Simulation summary

We ran EAM (force field) on Ag3Al5 [P4/mmm] ((001)-plane biaxial strain: +2%) and found that its mean atomic volume is 16.9 A^3/atom.

When rock-salt SnS [Fm-3m] (on the lattice of SnSe) is calculated with LDA, the isotropic aggregate V_P is 4.112 km s⁻¹, the isotropic aggregate V_S is 2.487 km s⁻¹ and the Debye temperature from elastic constants is 278.0 K. Measurements on unstrained SnS (Pnma) find a longitudinal speed of sound of 3715 m/s (ultrasonic pulse echo) and a transverse speed of sound of 1701 m/s (ultrasonic pulse echo). Measurements on unstrained SnS (orthorhombic, Pnma) find a Debye temperature of 270 K (80 K).

When epsilon-iron (pressure: 6 GPa) is calculated with WC, the average DOS within approximately ±0.2 eV of the Fermi level is 1.150 states/eV per atom and the avg. Fermi velocity v_F is 3.790 10⁵ m/s.

When Sr3ZrHf2O9 [P4/mmm] ((001)-plane biaxial strain: +1.5%) is calculated with PBEsol, the energy difference ΔE with respect to the unstrained lattice is 7.516 meV/atom and the mean in-plane stress σ_∥ (positive = tensile) is 5.532 GPa.

We ran HSE06 on Al3NP2 [P3m1] and found that its calculated bandgap is 0.84 eV.

We ran MACE-MPA-0 (machine-learned potential) on HfVN2 [P4/mmm] and found that its Hill-averaged shear modulus G_H is 106.0 GPa, its VRH Young's modulus is 277.1 GPa, its elastic stiffness c11 is 406.7 GPa, its elastic stiffness c12 is 177.6 GPa, its elastic stiffness c13 is 144.5 GPa and its elastic stiffness c33 is 407.0 GPa.

When NiSi (nickel monosilicide) [Pnma] (cell parameters taken from TiSi) is calculated with PBEsol, the average nearest-neighbor distance ⟨d_NN⟩ is 2.292 Å and the mean distance d_avg of the 7 nearest atoms from the Ni site is 2.595 Å.

When InGaAlP3 [P3m1] is calculated with PBEsol (remark: doubtful), the static k value is 12.4.